Calculated properties

crystal; space group; method; remark; result
Ba2RuBO6; Fm-3m; HSE06; not the ground state; largest spin moment on one atom 1.702 μB
orthorhombic Ga5PBi3Sb; Imm2, no. 44; PBEsol; -; bulk modulus 49 GPa
tetragonal TaPd2Cu; I4/mmm, no. 139; HSE06; -; calculated band gap 0.00 eV
trigonal SrAg2Se2; P-3m1, no. 164; r²SCAN; -; energy of formation -1.03 eV per atom